Computed values

r²SCAN+U+rVV10 run on Cu2CoSbO5 (P-1) finished: theoretical density = 5.82 g cm⁻³, energy relative to the most stable decomposition products = 103 meV per atom
r²SCAN+U run on MnGa3O6 (P1) finished: E_f = -2.09 eV/atom
r²SCAN+rVV10 run on SnO (stannous oxide) (Pmn21) finished: incompressibility = 21 GPa [experiment: SnO (P4/nmm): bulk modulus = 35 GPa]
r²SCAN+U run on Mo2TcO8 (C2/m) finished: E(lowest non-FM order) − E(FM) = -96 meV per magnetic atom
r²SCAN+U run on Nb2VO5 (Cc) finished: maximum atomic magnetic moment μ_max = 1.93 μ_B, net magnetization = 0.00 T, E(lowest non-FM order) − E(FM) = -62 meV per magnetic atom
DFT-r2SCAN run on AlGe2N3 (Pca21) finished: theoretical density = 4.65 g cm⁻³, energy relative to the most stable decomposition products = 91 meV per atom, atomization energy per atom = 4.83 eV/atom
DFT-r2SCAN run on RuO2 (ruthenium oxide) (Pbcn) finished: incompressibility = 251 GPa [experiment: RuO2 (phase not stated): bulk modulus = 270 GPa (isothermal)]
DFT-r2SCAN run on ScZrVFe3 (P63mc) finished: theoretical density = 6.44 g cm⁻³, energy relative to the most stable decomposition products = 25 meV per atom, atomization energy per atom = 4.87 eV/atom, DOS at the Fermi level = 0.58 per eV per atom